## Al2SeO6(1 0 0) surface in Pnnm, #58, outermost layer 2 O, subsurface O
r2SCAN results
γ_surf: 1.24 J m-2

## Cu2SiSe3(1 1 0) surface in Cmc2_1, #36, outermost layer CuSiSe2, subsurface Cu2Se2
r2SCAN results
γ_surf: 0.33 J m-2

## CaCuSb(10-12) surface in P6_3/mmc, #194, outermost layer CuSb, subsurface 2 Ca
r2SCAN results
γ_surf: 0.79 J m-2

## SbOF3(0 0 1) surface in P-1, #2, outermost layer F, subsurface F and SbF
r2SCAN+rVV10 results
γ_surf: 0.28 J m-2

## Ag2SeO4 in Fddd, (001) surface, ending in 2 O over Ag2Se
r2SCAN results
γ_surf: 0.35 J m-2

## Zr3Fe2Si3(0 2 1) surface in Cmcm, #63, outermost layer ZrFe, subsurface Si
r2SCAN results
γ_surf: 2.11 J m-2

## LiRhF6(10-14) surface in R-3, #148, outermost layer F, subsurface F
r2SCAN results
γ_surf: 0.21 J m-2

## CaFe2O4-type SrY2O4(1 0 0) surface, outermost layer half a plane of Sr, subsurface O
r2SCAN results
γ_surf: 1.19 J m-2

## Sc3Se2S in Immm, (011) surface, ending in half a plane of Sc over Se
r2SCAN results
γ_surf: 0.99 J m-2

## Ni2Ta9S6(10-10) surface in P-62m, #189, outermost layer half a plane of TaS2, subsurface Ta
r2SCAN results
γ_surf: 1.24 J m-2

## Zr2Ni7(1 1 0) surface in C2/m, #12, outermost layer half a plane of Ni, subsurface Zr, Ni and Ni
r2SCAN results
γ_surf: 2.48 J m-2

## Ca2CuO3(0 0 1) surface in Immm, #71, outermost layer O, subsurface Ca
r2SCAN results
γ_surf: 0.92 J m-2

## anti-CdI2-type Ta2C(01-11) surface, outermost layer Ta, subsurface C
r2SCAN results
γ_surf: 2.68 J m-2

## LaTi2Ir2(1 0 1) surface in I4/mmm, #139, outermost layer half a plane of La, subsurface Ti
r2SCAN results
γ_surf: 1.78 J m-2

## BaAu2S2(1 0 3) surface in I4_1/amd, #141, outermost layer half a plane of Au, subsurface S
r2SCAN+rVV10 results
γ_surf: 0.57 J m-2

## HfS2(1 0 0) surface in P2_1/m, #11, outermost layer 2 S, subsurface Hf
r2SCAN results
γ_surf: 0.23 J m-2

## CaPt4Au in F-43m, (100) surface, ending in half a plane of Ca over 2 Pt
r2SCAN results
γ_surf: 1.44 J m-2

## Ni2P2O7 in C2/m, (11-1) surface, ending in 2 O over P
r2SCAN+U results
γ_surf: 1.12 J m-2

## K3(CO3)F(0001) surface in R-3c, #167, outermost layer half a plane of F, subsurface K3CO3
r2SCAN results
γ_surf: 0.35 J m-2

## Nb2O3(1 0 0) surface in C2/c, #15, outermost layer O, subsurface Nb
r2SCAN results
γ_surf: 1.36 J m-2

## Sr(H2PO2)2 in C2/c, (100) surface, ending in 2 H over P
r2SCAN+rVV10 results
γ_surf: 0.10 J m-2

## Ca2Pd2In in C2/c, (110) surface, ending in half a plane of Ca over Pd
r2SCAN results
γ_surf: 0.92 J m-2

## Sr2Ca(BO3)2(2 0 -1) surface in C2/m, #12, outermost layer O, subsurface B
r2SCAN results
γ_surf: 0.76 J m-2

## BaPt3Au2(11-21) surface in P6/mmm, #191, outermost layer half a plane of Pt, subsurface BaPt2Au2
r2SCAN results
γ_surf: 1.23 J m-2